Simulation summary

With r2SCAN meta-GGA, we obtain for Ca$_{4}$PtO$_{6}$ (01$\bar{1}$2) (R$\bar{3}$c) (outermost layer a half-occupied layer of O, subsurface a half-occupied layer of PtO and Ca) a mean of the two principal surface stresses (tension positive) of -1.6 N/m.
With r2SCAN with HSE06 band edges, we obtain for a B-site vacancy in HoMoB$_{4}$ (Pbam) (site 4h at 0.21 0.81 0.5) (remark: further charges may be stable) a number of singly occupied orbitals in the +1 charge state of 0.00 and a number of singly occupied orbitals in the 0 charge state of 1.
With r2SCAN meta-GGA, we obtain for Mg$_{2}$Ge$_{2}$As$_{3}$P (110) (C2) (outermost layer a half-occupied layer of As, subsurface Mg, from the bulk band edges) a conduction band minimum below the vacuum level of 3.37 eV.
With r2SCAN meta-GGA, we obtain for a neutral P-site vacancy in Zn$_{2}$Si$_{2}$As$_{3}$P (C2) (P-rich) a formation energy without structural relaxation of 3.84 eV.
Calculations on V on Si's site in Si2ON2 (Cmc21) with r2SCAN with HSE06 band edges yield a zero-phonon line for hole capture in charge state -1 of 3.63 eV, a Franck-Condon shift d$_{FC}$ for capture of a hole by a center of charge -1 of 0.86 eV, a ⟨ħω⟩ (h⁺ capture, initial q = -1) of 105 meV, a Huang–Rhys factor S (lower bound, hole capture, q = -1) of 8.2, a classical energy barrier for hole capture by multiphonon emission at charge -1 of 2.21 eV and an emission maximum assuming radiative hole capture by a center of charge -1 of 2.77 eV.
With r2SCAN with HSE06 band edges, we obtain for H_{i} in triclinic W2CuYO8 (P-1) a PL FWHM (300 K, hole capture, initial charge 0) of 0.54 eV.
With r2SCAN meta-GGA, we obtain for SrRuO$_{3}$ (11$\bar{1}$) (P2$_{1}$/m) (outermost layer O, subsurface O) an energy of occupied surface states above the valence band maximum of 0.40 eV, an unoccupied surface-state position below the conduction band edge of 0.30 eV and a mean of the two principal surface stresses (tension positive) of 0.9 N/m.
Calculations on the (011) surface of liberite (Li$_{2}$BeSiO$_{4}$) (outermost layer a half-occupied layer of Li, subsurface LiO, from the bulk band edges) with HSE06 hybrid DFT yield an ionisation energy of 7.35 eV.
With HSE06 hybrid DFT, we obtain for N on O's site in Sc(TeO3)F (Pnna) (site 8e at 0.05 0.16 0.35) a (0/+1) defect level above the top of the valence band of 1.26 eV, a (0/+1) defect level below the bottom of the conduction band of 3.34 eV, a (-1/0) defect level above the top of the valence band of 1.47 eV and a (-1/0) defect level below the bottom of the conduction band of 3.13 eV.
With r2SCAN meta-GGA, we obtain for Ba at infinite dilution in LaRhSn$_{2}$ (Cmcm) (remark: it replaces La) a ΔH$_{sol}$ at saturation of 0.19 eV and a ΔV of 7.4 Å³ per solute atom.
With HSE06 hybrid DFT, we obtain for the (01-12) surface of Ba2SrWO6 (R-3) (ending in O over 2 Ba, from the bulk band edges) an ionisation energy of 5.07 eV.
Calculations on LaTaON$_{2}$ (010) (Fmmm) (outermost layer O, subsurface Ta$_{2}$N$_{2}$, from the bulk band edges) with HSE06 hybrid DFT yield an ionisation energy of 5.65 eV.
With r2SCAN+rVV10 with HSE06 band edges, we obtain for a Te-on-Sb substitution in InSb$_{2}$S$_{4}$Cl (C2/m) (site 4i at 0.2 0 0.1) a (-1/+1) defect level above the top of the valence band of 1.48 eV and a (-1/+1) defect level below the bottom of the conduction band of 0.72 eV.
With r2SCAN meta-GGA, we obtain for TiPt$_{8}$ (100) (I4/mmm) (outermost layer 3 Pt, subsurface TiPt$_{2}$) a specific surface energy of 2.30 J/m2.
Calculations on NaS$_{2}$ (001) (I$\bar{4}$2d) (outermost layer Na, subsurface 2 S and 2 S, from the bulk band edges) with HSE06 hybrid DFT yield a conduction band minimum below the vacuum level of 1.94 eV.
Calculations on B20 PtGa (100) (outermost layer PtGa, subsurface PtGa) with r2SCAN meta-GGA yield a surface relaxation Δz of the outer Ga atoms (relative to the slab center, outward positive) of -0.11 Å and a surface relaxation Δz of the outer Pt atoms (relative to the slab center, outward positive) of -0.23 Å.